* C₁₀H₁₇NO₆ [P2₁]: r2SCAN+rVV10 formation energy from the elements -0.44 eV per atom
* PSeY [P2₁/m]: r²SCAN formation energy from the elements -1.63 eV per atom